First-principles data

With HISS, we obtain for LaMo2Si2N in I4/mmm a calculated band gap E_g of 0.00 eV.
Measurements on NaSe (Li2O2 type, P63/mmc) find a density of 3.35 g/cm³. With HSE06 hybrid DFT, we obtain for NaSe in P-1 a density ρ of 2.999 g/cc, an average nearest-neighbor distance ⟨d_NN⟩ of 2.665 Å, a lattice parameter along the a axis of 4.866 Å, a lattice parameter b of 5.076 Å, a lattice constant c of 5.701 Å and an average distance from the Se site to the atoms in its nearest-neighbour shell of 2.419 Å.
With PET-OMAD-S (machine-learned potential), we obtain for Zr2CuZn6 in P6/mmm a lowest optical phonon frequency at Γ (imaginary shown as negative) of 48.51 1/cm.
With r2SCAN+D3(BJ), we obtain for CdSn3O4 in Amm2 a lowest optical phonon frequency at Γ (imaginary shown as negative) of 74.75 1/cm.
Calculations on Sn7Si9 in R3m (on the lattice of Ge7Si9) with DFT (PBEsol) yield a DOS within ~0.4 eV of E_F of 0.179 states/eV per atom.
With HISS, we obtain for In2BiSbS4 in P2/m a calculated E_g^dir of 0.257 eV.
With optB88-vdW, we obtain for WRu2Cu in Pmmm a formation energy per atom of 0.10 eV per atom.
Calculations on Lu3ZrO in Pm-3m with r2SCAN meta-GGA yield a DOS within ~0.2 eV of E_F of 1.275 states/eV per atom, a Hill shear modulus of 36.39 GPa, a Young's modulus (Voigt–Reuss–Hill average) of 95.43 GPa, a single-crystal elastic constant C11 of 106.7 GPa, a single-crystal elastic constant C12 of 72.94 GPa and a single-crystal elastic constant C44 of 60.46 GPa.
Calculations on Hf3NbC2N2 in P4/mmm with HSE06 hybrid DFT yield a mean atomic volume of 11.7 Å³/atom.
With DFT (PBEsol), we obtain for Nb4InC2S in P-6m2 a formation energy per atom of -0.74 eV per atom.
Calculations on AuCu in Pmma with DFT-LDA yield a DOS within ~0.2 eV of E_F of 0.279 states/eV per atom and an average electron speed at the Fermi level of 10.43 10⁵ m/s.
With SOGGA, we obtain for KNaZn2As2 in P-3m1 a direction-averaged hole mass m_h (harmonic mean) of 0.095 m₀, a Hill shear modulus of 26.40 GPa, a Young's modulus (Voigt–Reuss–Hill average) of 64.27 GPa, a single-crystal elastic constant C11 of 123.7 GPa and a single-crystal elastic constant C12 of 39.01 GPa.
With r2SCAN meta-GGA, we obtain for MgPtPdGa in Pmmm a mean atomic volume of 14.9 Å³/atom.
With HSE06 hybrid DFT, we obtain for Sc4PtAg3 in P4/mmm (remark: without LO-TO splitting) a highest optical phonon frequency at Γ of 263 1/cm.
With r2SCAN meta-GGA, we obtain for Bi2ScAlO6 in R-3 a formation energy per atom of -2.38 eV per atom.
Calculations on TiAuIn in F-43m with MS0 yield a formation energy per atom of -0.49 eV per atom.
Experiment gives SiC (3C, F-43m) a smallest direct gap of 6.0 eV (298 K). Calculations on 15R-carborundum in R3m with HSE06 hybrid DFT yield a calculated E_g^dir of 4.276 eV.
Calculations on Ta4Ti3 in P6/mmm with SCAN+rVV10 yield a DOS within ~0.2 eV of E_F of 1.506 states/eV per atom.
Calculations on Sc2InAlN4 in Cmmm with PET-OMat-S (machine-learned potential) yield a formation energy per atom of -1.12 eV per atom.
With DFT (PBEsol), we obtain for YPt5As in P4/mmm a lowest optical phonon frequency at Γ (imaginary shown as negative) of 81.26 1/cm, an ab-plane electron-phonon resistivity at 300 K of 22.47 μΩ·cm, a phonon-induced electrical resistivity in the c direction at 300 K of 16.59 μΩ·cm, an electron-phonon coupling parameter of 0.194 and an electron mean free path λ (300 K) of 25.84 nm.
Calculations on Al2S2BrI in Pmm2 with rVV10 yield a bulk modulus K of 31 GPa.
With DFT (PBEsol), we obtain for CsSnSb in P3m1 a bulk modulus K of 23 GPa.
Calculations on NbMo2Se2Te4 in P3m1 (at 1.5 GPa) with DFT-LDA yield a DOS within ~0.2 eV of E_F of 0.451 states/eV per atom.
Calculations on Au2HgSiSe4 in I-42m with BEEF-vdW yield a formation energy per atom of -0.09 eV per atom.